## silver tungsten telluride (Ag2WTe4) (space group I-42m)
rVV10 results
direction-averaged hole mass mh (harmonic mean): 0.554 mₑ
Hill shear modulus: 12.86 GPa
Hill-averaged Young's modulus: 32.72 GPa
elastic tensor component C11: 51.03 GPa
elastic tensor component C12: 12.26 GPa